Calculated properties

| formula | symmetry | method | wavenumber of the lowest-lying optical phonon at the Brillouin zone centre (negative if imaginary) [1/cm] |
|---|---|---|---|
| Pb5SSe2Te2 | R3m | PET-MAD-S 1.6 (machine-learned potential) | 26.68 |
| Na₄MgTe₂Cl₂ | I4/mmm, No. 139 | PET-OMat-S+D3(BJ) (machine-learned potential) | 56.66 |
| ZrSnS4 | P2/m | optB88-vdW | 37.63 |
| CoNiB₂ | Pmn2₁, No. 31 | DFT (PBEsol) | 191.4 |